C$_{12}$H$_{7}$BrCl$_{2}$O$_{3}$S in P$\bar{1}$, triclinic | r²SCAN+rVV10 shifted to the HSE06 gap | refractive index in the long-wavelength limit: 1.81 | ε$_{inf}$: 3.28 | refractive index at 589 nm: 1.86 | optical anisotropy Δn in the long-wavelength limit: 0.270 | Δn at 589 nm: 0.302 | Abbe value: 23
K$_{2}$NaPuF$_{6}$ in P2$_{1}$/c, monoclinic | r²SCAN shifted to the HSE06 gap | refractive index in the long-wavelength limit: 1.44 | ε$_{inf}$: 2.06 | refractive index at 589 nm: 1.44 | optical anisotropy Δn in the long-wavelength limit: 0.013 | Δn at 589 nm: 0.014 | Abbe value: 78
Bi$_{2}$Cu$_{2}$ZrO$_{4}$Se$_{2}$ in I4/mmm, tetragonal | r²SCAN shifted to the HSE06 gap | refractive index in the long-wavelength limit: 3.16 | ε$_{inf}$: 9.98 | refractive index at 589 nm: 3.88 | optical anisotropy Δn in the long-wavelength limit: 0.002 | Δn at 589 nm: 0.017 | photon energy hν at the 1 per micron onset of direct absorption: 1.51 eV
CdBeTe$_{2}$ in Cm, monoclinic | r²SCAN+rVV10 shifted to the HSE06 gap | refractive index in the long-wavelength limit: 2.68 | ε$_{inf}$: 7.19 | refractive index at 589 nm: 2.92 | optical anisotropy Δn in the long-wavelength limit: 0.087 | Δn at 589 nm: 0.103 | photon energy hν at the 1 per micron onset of direct absorption: 2.70 eV